Simulation summary

## α-cristobalite SiO2(101) surface with 4.9 single silanol groups per nm², band of the O-H stretch of OH bonded to Si (one mode per cell) at the reacting site after the step O-H* + Hf(OiPr)4 → O-Hf(OiPr)3* + iPrOH, 1.6 nm² supercell
rev-vdW-DF2 results
remark: the product may have lower forms
mean length of the stretching bonds: 0.973 Å